compound; symmetry; system; functional; remark; result
La5ScZn4; -; (110) surface slab, thickness ≈ 8 Å; HSE06; -; computed VBM–CBM gap 0.00 eV
Ga2Al4N3P3; P3m1, trigonal; indium atom occupying a gallium lattice site (4-fold site), 1/8 substitution; r2SCANh+SOC; -; computed gap between the highest occupied and lowest unoccupied levels 0.077 eV
ZrNi3Ge2; P6_3/mmc, hexagonal; -; HSE06; -; DOS within ~0.4 eV of E_F 0.451 states/eV per atom
HfTiNb4Ga6; C2/m, monoclinic; -; r2SCAN+SOC; -; DOS within ~0.4 eV of E_F 0.441 states/eV per atom
In2CrTeO8; Cmmm, orthorhombic; bromine atom occupying an oxygen lattice site (next to 1 Cr), 1/16 substitution; r2SCAN; -; "length of lattice vector a 6.829 angstrom; b lattice parameter 6.888 angstrom; unit-cell edge length c 6.316 angstrom; mean dopant–nearest-neighbour distance 2.322 angstrom; atomic volume change ΔΩ/Ω_0 5.498 %"
Ta2NbW5; Pmm2; neutral W-on-Nb antisite, 32-atom cell; HSE06; -; DOS within ~0.4 eV of E_F 0.620 states/eV per atom
MgPd2Zn; I4/mmm, tetragonal; neutral nitrogen interstitial, simulation box of 32 atoms; r2SCAN; -; DOS within ~0.4 eV of E_F 0.240 states/eV per atom
Fe13Ge3; Pm-3m, cubic; copper atom occupying a germanium lattice site, 1/6 substitution; r2SCAN+rVV10; -; "DOS within ~0.4 eV of E_F 0.616 states/eV per atom; electron spin polarization in an energy window around E_F -42.01 %; net μ_spin per cell 67 μB; max. atomic spin moment m_s 2.845 μB"
YNiAl3; Pnma, orthorhombic; (001) slab, film 21.1 angstroms in thickness; PBEsol; -; work function 3.01 eV
La2Fe3; P-3m1, trigonal; molybdenum atom occupying an iron lattice site (6-fold site), 1/18 substitution; PBEsol; -; "DOS within ~0.4 eV of E_F 1.266 states/eV per atom; electron spin polarization in an energy window around E_F -0.70 %; net μ_spin per cell 20.46 μB; max. atomic spin moment m_s 1.693 μB"
Zr3O; P6322; Br substituting for O, 1 in 6; r2SCAN; -; DOS within ~0.4 eV of E_F 0.651 states/eV per atom
TaRu5Al4; P-1, triclinic; neutral aluminum-on-ruthenium antisite (next to 6 Al, 6 Ru and 2 Ta), 30-atom supercell, referenced to the pure elements; r2SCAN+SOC; doubtful: it includes the strain energy of another functional's geometry; ΔE_f 0.55 eV
AgAu3Sn; C2/c; neutral Sn vacancy, 30-atom cell; PBEsol; -; DOS within ~0.4 eV of E_F 0.307 states/eV per atom
Ba2AuCu; Amm2; neutral Au vacancy, 24-atom cell; HSE06; -; DOS within ~0.4 eV of E_F 0.637 states/eV per atom
Nb2WRuO8; Cmmm; (010) surface, 10.3 Å film; HSE06; -; work function 3.91 eV
TiSiC2; P3m1, trigonal; (11-20) slab, film 4.9 angstroms in thickness; WC; -; computed VBM–CBM gap 0.38 eV